Computed values

Crystal	Space group	System	Method	Remark	Result
Mg₃WRh₄	I4/mmm, No. 139	-	HSE06	-	calculated energy band gap 0.00 eV
Li2HCl	R-3m	-	PBEsol	-	orientationally averaged effective hole mass (harmonic average) 0.740 m_0; arithmetic mean of the Voigt and Reuss shear moduli 22.20 GPa; Young's modulus (Voigt–Reuss–Hill average) 54.75 GPa; elastic modulus C11 69.11 GPa; elastic modulus C12 26.12 GPa
barium zincate	Pnma, No. 62	(100) face, 14.9 Å thick film	PBEsol	-	ionization potential (IP) 3.09 eV
BaPd₂Al₃	Cmcm, No. 63	Au substituting for Pd (AuPd), 1 of 8 replaced	optB88-vdW	doubtful: it includes the strain energy of another functional's geometry	substitution energy E_sub 0.54 eV
Ba₂MgSn₆	P3̄m1, No. 164	(101̄0) face, 6.0 Å thick film	r2SCAN+rVV10+SOC	-	WF 3.24 eV
Na₂PtS₂	Immm, No. 71	(010) face, 13.2 Å thick film	HISS+SOC	-	ionization potential (IP) 5.77 eV
HfPt9Sn2	P4/mmm	neutral Pt vacancy (site 3 of 4), 24-atom cell, from the pure elements	r2SCAN+rVV10+SOC	doubtful: it includes the strain energy of another functional's geometry	formation enthalpy 1.16 eV
Mg₂Pb₂Se₃Te	P1, No. 1	-	PBEsol	doubtful: it relaxed to a cell whose proportions differ from the given one's by over 8%	transverse elastic wave velocity in the polycrystal 1.789 km s⁻¹; elastic Debye temperature θ_D 199.7 K